Calculated properties

Within r2SCAN+rVV10, La5Bi4Te [Immm] is found to have a stiffness matrix element C11 of 94.3 GPa, a stiffness matrix element C12 of 14.0 GPa, a stiffness matrix element C13 of 55.9 GPa, a stiffness matrix element C22 of 138 GPa, a stiffness matrix element C23 of 14.0 GPa and a stiffness matrix element C33 of 93.1 GPa.
HfNbCuSi2 [C2/m] was studied in r²SCAN, where its stiffness matrix element C11 equals 317 GPa, its stiffness matrix element C12 equals 117 GPa, its stiffness matrix element C13 equals 89.0 GPa, its stiffness matrix element C22 equals 297 GPa, its stiffness matrix element C23 equals 134 GPa and its stiffness matrix element C33 equals 328 GPa.
Within r2SCAN+U+rVV10, Cs5FeO4 [P21/c] is found to have a stiffness matrix element C11 of 52.4 GPa, a stiffness matrix element C12 of 22.4 GPa, a stiffness matrix element C13 of 20.9 GPa, a stiffness matrix element C22 of 42.4 GPa, a stiffness matrix element C23 of 17.4 GPa and a stiffness matrix element C33 of 39.7 GPa.
Within r²SCAN, La3CS2 [Fddd] is found to have a stiffness matrix element C44 of 37.1 GPa, a stiffness matrix element C55 of 74.2 GPa and a stiffness matrix element C66 of 37.7 GPa.
Within r2SCAN+rVV10, Sr2Ca3Sb4 [P21/c] is found to have a stiffness matrix element C11 of 65.5 GPa, a stiffness matrix element C12 of 20.8 GPa, a stiffness matrix element C13 of 22.3 GPa, a stiffness matrix element C22 of 74.4 GPa, a stiffness matrix element C23 of 29.0 GPa and a stiffness matrix element C33 of 81.8 GPa.
Within r²SCAN, Ba2P6O17 [P21] is found to have a stiffness matrix element C46 of 0.1 GPa.
Within r²SCAN, Li5TaO5 [C2/c] is found to have a stiffness matrix element C11 of 186 GPa, a stiffness matrix element C12 of 61.5 GPa, a stiffness matrix element C13 of 30.0 GPa, a stiffness matrix element C22 of 111 GPa, a stiffness matrix element C23 of 61.8 GPa and a stiffness matrix element C33 of 142 GPa.
Within r²SCAN, YSc3 [Imm2] is found to have a stiffness matrix element C11 of 96.7 GPa, a stiffness matrix element C12 of 20.2 GPa, a stiffness matrix element C13 of 39.2 GPa, a stiffness matrix element C22 of 107 GPa, a stiffness matrix element C23 of 20.0 GPa and a stiffness matrix element C33 of 97.8 GPa.
SrMgIrZn [R3m] was studied in r²SCAN, where its stiffness matrix element C11 equals 118 GPa, its stiffness matrix element C12 equals 62.0 GPa, its stiffness matrix element C13 equals 32.6 GPa, its stiffness matrix element C33 equals 62.1 GPa, its stiffness matrix element C44 equals 16.9 GPa and its stiffness matrix element C14 equals -0.2 GPa.
Within r²SCAN, Ca5GaSi2 [I4/mcm] is found to have a stiffness matrix element C11 of 81.0 GPa, a stiffness matrix element C12 of 24.9 GPa, a stiffness matrix element C13 of 21.5 GPa, a stiffness matrix element C33 of 56.9 GPa, a stiffness matrix element C44 of 22.3 GPa and a stiffness matrix element C66 of 41.3 GPa.
HgCd2O3 [R-3m] was studied in r²SCAN (remark: elastically unstable), where its stiffness matrix element C11 equals 137 GPa, its stiffness matrix element C12 equals 76.2 GPa, its stiffness matrix element C13 equals 93.3 GPa, its stiffness matrix element C33 equals 262 GPa, its stiffness matrix element C44 equals -1.4 GPa and its stiffness matrix element C14 equals -2.2 GPa.
AuSn2Se4 [Cc] was studied in r2SCAN+rVV10, where its stiffness matrix element C44 equals 11.2 GPa, its stiffness matrix element C55 equals 25.0 GPa, its stiffness matrix element C66 equals 24.9 GPa, its stiffness matrix element C15 equals -0.1 GPa, its stiffness matrix element C25 equals 0.0 GPa and its stiffness matrix element C35 equals -0.1 GPa.
AgIn5Te8 [P-42m] was studied in r2SCAN+rVV10, where its stiffness matrix element C11 equals 42.3 GPa, its stiffness matrix element C12 equals 27.4 GPa, its stiffness matrix element C13 equals 22.0 GPa, its stiffness matrix element C33 equals 38.9 GPa, its stiffness matrix element C44 equals 18.6 GPa and its stiffness matrix element C66 equals 24.4 GPa.
Within r2SCAN+rVV10, C12H24MnN10O10 [P-1] is found to have a stiffness matrix element C24 of -3.9 GPa, a stiffness matrix element C25 of 1.9 GPa, a stiffness matrix element C26 of -13.3 GPa, a stiffness matrix element C34 of -12.9 GPa, a stiffness matrix element C35 of 4.7 GPa and a stiffness matrix element C36 of -8.2 GPa.
Within r²SCAN, Y2ScZn [Imm2] is found to have a stiffness matrix element C11 of 96.8 GPa, a stiffness matrix element C12 of 31.3 GPa, a stiffness matrix element C13 of 33.5 GPa, a stiffness matrix element C22 of 104 GPa, a stiffness matrix element C23 of 21.2 GPa and a stiffness matrix element C33 of 105 GPa.
Within r2SCAN+rVV10, Sr2ScHfAs4 [P2/m] is found to have a stiffness matrix element C11 of 116 GPa, a stiffness matrix element C12 of 36.9 GPa, a stiffness matrix element C13 of 52.8 GPa, a stiffness matrix element C22 of 117 GPa, a stiffness matrix element C23 of 52.8 GPa and a stiffness matrix element C33 of 114 GPa.
Ca8Ni2Ag [P-1] was studied in r²SCAN, where its stiffness matrix element C45 equals -3.6 GPa, its stiffness matrix element C46 equals -1.2 GPa and its stiffness matrix element C56 equals -2.8 GPa.
Within r²SCAN, Ca2Mg12Ga7 [P-3] is found to have a stiffness matrix element C15 of 1.4 GPa.
Ca3Ag3Sb2P [P-62m] was studied in r²SCAN, where its stiffness matrix element C11 equals 106 GPa, its stiffness matrix element C12 equals 38.3 GPa, its stiffness matrix element C13 equals 34.4 GPa, its stiffness matrix element C33 equals 103 GPa and its stiffness matrix element C44 equals 36.0 GPa.
Within r2SCAN+rVV10, MgGaAlTeSe3 [P1] is found to have a stiffness matrix element C11 of 55.3 GPa, a stiffness matrix element C12 of 25.3 GPa, a stiffness matrix element C13 of 33.3 GPa, a stiffness matrix element C22 of 55.7 GPa, a stiffness matrix element C23 of 32.6 GPa and a stiffness matrix element C33 of 53.0 GPa.
Mg7Au2Ga [P3m1] was studied in r²SCAN, where its stiffness matrix element C11 equals 92.2 GPa, its stiffness matrix element C12 equals 50.5 GPa, its stiffness matrix element C13 equals 30.5 GPa, its stiffness matrix element C33 equals 103 GPa, its stiffness matrix element C44 equals 23.0 GPa and its stiffness matrix element C14 equals -6.2 GPa.
Within r2SCAN+rVV10, SrCa2LaTe4 [P2/m] is found to have a stiffness matrix element C44 of 38.2 GPa, a stiffness matrix element C55 of 37.2 GPa, a stiffness matrix element C66 of 27.9 GPa, a stiffness matrix element C15 of -14.1 GPa, a stiffness matrix element C25 of 15.0 GPa and a stiffness matrix element C35 of -0.1 GPa.
Ti5Ir6Cu [Immm] was studied in r²SCAN, where its stiffness matrix element C11 equals 331 GPa, its stiffness matrix element C12 equals 188 GPa, its stiffness matrix element C13 equals 189 GPa, its stiffness matrix element C22 equals 350 GPa, its stiffness matrix element C23 equals 187 GPa and its stiffness matrix element C33 equals 358 GPa.
Within r²SCAN, LaRu2Zn2B [P4/mmm] is found to have a stiffness matrix element C11 of 298 GPa, a stiffness matrix element C12 of 63.3 GPa, a stiffness matrix element C13 of 75.8 GPa, a stiffness matrix element C33 of 204 GPa, a stiffness matrix element C44 of 56.6 GPa and a stiffness matrix element C66 of 69.6 GPa.